Calculated properties

compound  case  theory  remark  formation energy referenced to the neutral as-built site, charge state 0 [eV]
regular Si atom (as a self-trapping site) near the interface of SiO2 on Si(001) (model 3)  4.1 Å into the amorphous SiO2 from interface 2, at a site bonded to 4 O, Fermi level at the VBM of Si  DFT-r2SCAN  one site in one model; not checked against measurements  0.00
a regular O atom (as a self-trapping site) near the interface of amorphous Al2O3 on amorphous InGa3Zn2O8  0.1 Å into the amorphous InGa3Zn2O8 from interface 1, at a site bonded to 1 Al + 1 Ga, Fermi level at the VBM of amorphous InGa3Zn2O8  HISS  one site in one model; not checked against measurements  0.00
near-interface regular Ge-Ge bond in GeO2 on Ge(001)  0.8 Å into the Ge from interface 2, at a site bonded to 3 Ge + 1 O, Fermi level at the VBM of Ge  DFT-r2SCAN  one site in one model; not checked against measurements  0.00